crystal, symmetry, theory, bulk modulus [GPa]
Li₂Ga₃SbO₈, R3̄m, r²SCAN, 137
Sn₅Se₇, C2/m, r2SCAN+rVV10, 36
FeCo₄Ga, P3m1, r²SCAN, 186
Mo3Si4, I4/mmm, GGA-PBEsol, 229